amorphous Al2O3 on amorphous InGaZn4O7, O vacancy (charge 0; 0.1 Å into the amorphous Al2O3 from the interface; nearest its centre are Zn at 1.2 Å, Al at 1.9 Å and Al at 2.3 Å) in a stack by PBEsol on HSE06 geometries (remark: atoms' shifts narrowly missed their lab check; one small model of the interface; includes a wider rearrangement of the stack) → initial-state shift in the 1s binding energy of one oxygen atom caused by the defect centered 2.6 Å away 0.23 eV, initial-state shift in the 1s binding energy of one oxygen atom caused by the defect centered 2.7 Å away 0.73 eV, defect-induced initial-state O 1s binding-energy shift for one atom 2.8 Å from the defect center (lower-valued of 2 site types at that distance) -0.22 eV, defect-induced initial-state O 1s binding-energy shift for one atom 2.8 Å from the defect center (higher-valued of 2 site types at that distance) 0.03 eV, initial-state shift in the 2p binding energy of one aluminum atom caused by the defect centered 3.1 Å away -0.42 eV, initial-state shift in the 1s binding energy of one oxygen atom caused by the defect centered 3.1 Å away 0.05 eV
SiO2/Si(111), interstitial H (charge -1; 2.4 Å into the amorphous SiO2 from the interface; nearest its centre are H at 0.0 Å, H at 0.7 Å and O at 2.4 Å) in a stack by PBEsol on HSE06 geometries (remark: atoms' shifts narrowly missed their lab check; one small model of the interface; a bond of the stack has broken) → defect-induced initial-state O 1s binding-energy shift for one atom 3.1 Å from the defect center (higher-valued of 2 site types at that distance) -0.18 eV, initial-state shift in the 1s binding energy of one oxygen atom caused by the defect centered 3.2 Å away -0.30 eV, defect-induced Si 2p core-level binding energy shift (initial-state approximation, mean of 2 atoms at 3.2 Å from the defect centre) -0.21 eV, defect-induced initial-state Si 2p binding-energy shift for one atom 3.4 Å from the defect center (lower-valued of 2 site types at that distance) -1.06 eV, defect-induced initial-state Si 2p binding-energy shift for one atom 3.4 Å from the defect center (higher-valued of 2 site types at that distance) -0.27 eV, defect-induced O 1s core-level binding energy shift (initial-state approximation, mean of 2 atoms at 3.6 Å from the defect centre) -0.21 eV
amorphous HfO2/amorphous InGaZnO4 heterostructure, Ga vacancy with added 2 H (charge -1; 4.0 Å into the amorphous InGaZnO4 from the interface; nearest its centre are In at 0.4 Å, O at 2.0 Å and O at 2.1 Å) in a stack by PBEsol on HSE06 geometries (remark: atoms' shifts narrowly missed their lab check; one small model of the interface; includes a wider rearrangement of the stack; the passivant doesn't stay bonded at the defect) → defect-induced initial-state O 1s binding-energy shift for one atom 3.7 Å from the defect center (lower-valued of 2 site types at that distance) -0.58 eV, defect-induced initial-state O 1s binding-energy shift for one atom 3.7 Å from the defect center (higher-valued of 2 site types at that distance) 0.15 eV, initial-state shift in the 1s binding energy of one oxygen atom caused by the defect centered 3.8 Å away 0.93 eV, defect-induced initial-state In 3d binding-energy shift for one atom 3.9 Å from the defect center (lower-valued of 2 site types at that distance) -0.24 eV, defect-induced initial-state In 3d binding-energy shift for one atom 3.9 Å from the defect center (higher-valued of 2 site types at that distance) 0.20 eV, initial-state shift in the 2p binding energy of one zinc atom caused by the defect centered 4.0 Å away 0.03 eV
amorphous SiO2 with a monoclinic HfO2(001) overlayer, O vacancy (charge 0; 4.6 Å into the amorphous SiO2 from the interface; nearest its centre are Si at 1.3 Å, Si at 1.4 Å and O at 2.2 Å) in a stack by PBEsol on HSE06 geometries (remark: atoms' shifts narrowly missed their lab check; one small model of the interface) → initial-state shift in the 1s binding energy of one oxygen atom caused by the defect centered 3.4 Å away 0.08 eV, defect-induced initial-state Si 2p binding-energy shift for one atom 3.5 Å from the defect center (lower-valued of 2 site types at that distance) -0.03 eV, defect-induced initial-state Si 2p binding-energy shift for one atom 3.5 Å from the defect center (higher-valued of 2 site types at that distance) 0.06 eV, initial-state shift in the 1s binding energy of one oxygen atom caused by the defect centered 3.6 Å away -0.05 eV